Calculated properties

| Compound | Symmetry | Case | Theory | Remark | Result |
|---|---|---|---|---|---|
| Tl2CaGeS4 | I-42m, No. 121 | - | AM05 | - | V/N 25.2 Å³ per atom |
| B3N2P | P3m1, No. 156 | - | GFN1-xTB (tight binding) | - | K_0 267 GPa |
| Hf2ZnN | R-3m, No. 166 | - | PBEsol | - | V/N 15.1 Å³ per atom |
| TaNbTi2C2 | P3m1, No. 156 | - | r2SCAN | - | mass density 8.087 g/cm^3; avg. NN distance r_NN 2.152 Å; a 3.079 Å; lattice constant c 9.847 Å; mean distance d_avg of the 3 nearest atoms from the Ti site 2.137 Å |
| MgZrRu4 | F-43m | on the lattice of MgZrCo4 | PBEsol | - | N(E) within ~0.2 eV of E_F 0.787 states/eV per atom |
| Rb2MoCl4Br2 | I4/mmm, No. 139 | - | HSE06 | - | lowest zone-centre optic mode frequency (negative when imaginary) -26.59 1/cm |
| Mg4Mn4Si3Ge | I4mm, No. 107 | +1.5% uniaxial strain along [110] | r²SCAN+rVV10 | not the ground state | theoretical energy gap 0.00 eV |
| InSbSe2 | R-3m, No. 166 | - | LAK | - | E_form -0.29 eV per atom |
| PbMoF6 | R-3m, No. 166 | on the lattice of BaMoF6 | TASK | - | N(E) within ~0.2 eV of E_F 1.036 states/eV per atom; spin polarization near the Fermi level 100 %; largest on-site spin moment 1.872 μ_B |
| Zn5Se3STe | Cm, No. 8 | +1% biaxial strain in the (001) plane | PBEsol | - | ΔE vs. the undeformed cell 1.188 meV/atom; mean biaxial stress (tension positive) 0.831 GPa |
| Ge3Si | Pmma, No. 51 | +3% biaxial strain in the (010) plane, other dimensions held | PET-MAD-S 1.6 (machine-learned potential) | without LO-TO splitting | highest Γ-point phonon frequency 370 1/cm |
| Nb2Zr2C3 | R3m, No. 160 | - | rev-vdW-DF2 | - | N(E) within ~0.2 eV of E_F 0.469 states/eV per atom |